We ran DFT (r2SCAN) on Ta7Ni [I4/mmm] (on the lattice of V7Ni) and found that its power reflection coefficient at 589 nm is 71.00 %, its real refractive index (589 nm) is 3.798, its imaginary part of the refractive index at 589 nm is 5.419, its real refractive index (193 nm) is 2.341 and its imaginary part of the refractive index at 193 nm is 2.553.
We ran DFT (r2SCAN) on Ba2ScMoO6 [Fm-3m, #225] and found that its power reflection coefficient at 589 nm is 9.763 %, its real refractive index (589 nm) is 1.909, its imaginary part of the refractive index at 589 nm is 0.022, its real refractive index (193 nm) is 2.670 and its imaginary part of the refractive index at 193 nm is 0.622.